Computed values

ScFe2B2 in I4/mmm by r2SCAN => plasma frequency 4.41 eV, vF,rms 4.70 ×10⁵ m/s, ρλ 12.6 ×10⁻¹⁶ Ω m², minimum plasma energy ħω_p 4.37 eV, maximum plasma energy ħω_p 4.48 eV, product of resistivity and electron mean free path along the most favourable axis 12.2 ×10⁻¹⁶ Ω m²
La₂ScAg₃ in P4/mmm, no. 123 by r2SCAN => plasma frequency 4.39 eV, vF,rms 4.47 ×10⁵ m/s, ρλ 12.1 ×10⁻¹⁶ Ω m², minimum plasma energy ħω_p 3.49 eV, maximum plasma energy ħω_p 4.78 eV, product of resistivity and electron mean free path along the most favourable axis 10.4 ×10⁻¹⁶ Ω m²
TlCu₂O₂(SeO₄)₂ in C2/m, no. 12 by r2SCAN => plasma frequency 0.47 eV, vF,rms 1.58 ×10⁵ m/s, ρλ 378 ×10⁻¹⁶ Ω m², minimum plasma energy ħω_p 0.04 eV, maximum plasma energy ħω_p 0.80 eV, product of resistivity and electron mean free path along the most favourable axis 135 ×10⁻¹⁶ Ω m²
CaCuAs₂ in Cmcm, no. 63 by r2SCAN => plasma frequency 5.85 eV, vF,rms 9.85 ×10⁵ m/s, ρλ 15.0 ×10⁻¹⁶ Ω m², minimum plasma energy ħω_p 1.61 eV, maximum plasma energy ħω_p 8.30 eV, product of resistivity and electron mean free path along the most favourable axis 8.01 ×10⁻¹⁶ Ω m²